A film with its surfaces parallel to the (100) planes of Nb8Ta (ca. 10 Å thick, outermost niobium exchanged for vanadium) was studied in DFT (PBEsol), where its average nearest-neighbor distance ⟨d_NN⟩ equals 2.701 angstrom, its distance between the outermost atomic planes equals 7.491 angstrom and its distance from a substituted site to the nearest host atom in the film equals 2.632 angstrom.
Within HSE06 hybrid DFT, the (10-11) surface plane of CaO3Ti (space group R-3, no. 148) (film 17.4 angstroms in thickness) is found to have an average nearest-neighbor distance ⟨d_NN⟩ of 1.933 angstrom, a distance between the top and bottom atomic planes of the slab of 16.91 angstrom and a shortest nearest-neighbor distance of 1.740 angstrom.
The (11-20) surface plane of Br2IK (space group R-3m, no. 166) (film 7.9 angstroms in thickness) was studied in HSE06 hybrid DFT, where its average nearest-neighbor distance ⟨d_NN⟩ equals 2.850 angstrom, its distance between the top and bottom atomic planes of the slab equals 5.240 angstrom and its shortest nearest-neighbor distance equals 2.696 angstrom.
Within r2SCAN meta-GGA, the (11-20) surface plane of AlCu2PtSc4 (space group R-3m, no. 166) (film 6.9 angstroms in thickness) is found to have an average nearest-neighbor distance ⟨d_NN⟩ of 2.717 angstrom, a distance between the top and bottom atomic planes of the slab of 5.103 angstrom and a shortest nearest-neighbor distance of 2.589 angstrom.
The (110) surface plane of CsCl-type CaPd (space group Pm-3m, no. 221) (film 9.8 angstroms in thickness) was studied in r2SCAN meta-GGA, where its average nearest-neighbor distance ⟨d_NN⟩ equals 2.917 angstrom, its distance between the top and bottom atomic planes of the slab equals 7.687 angstrom and its shortest nearest-neighbor distance equals 2.875 angstrom.
Within DFT (PBEsol), a film with its surfaces parallel to the (001) planes of Fe5GeNi6 (thickness ≈ 10 Å, indices referred to the ordered cell, Cr substituted for the outermost Fe) is found to have an average nearest-neighbor distance ⟨d_NN⟩ of 2.446 angstrom, a distance between the outermost atomic planes of 9.183 angstrom and a distance from a substituted site to the nearest host atom in the film of 2.501 angstrom.
Within r2SCAN meta-GGA, the (010) surface plane of HfPTe (space group Immm, no. 71) (film 11.1 angstroms in thickness) is found to have an average nearest-neighbor distance ⟨d_NN⟩ of 2.599 angstrom, a distance between the top and bottom atomic planes of the slab of 10.53 angstrom and a shortest nearest-neighbor distance of 2.233 angstrom.
The (11-20) surface plane of CdS (space group R3m, no. 160) (film 4.1 angstroms in thickness) was studied in HSE06 hybrid DFT, where its average nearest-neighbor distance ⟨d_NN⟩ equals 2.458 angstrom, its distance between the top and bottom atomic planes of the slab equals 2.429 angstrom and its shortest nearest-neighbor distance equals 2.455 angstrom.